r2SCAN predicts that a (100)-oriented surface of BiSc15Mo8O48 (bismuth scandium molybdenum oxide) [Fmm2, orthorhombic] has a surface formation energy of 0.84 J/m^2.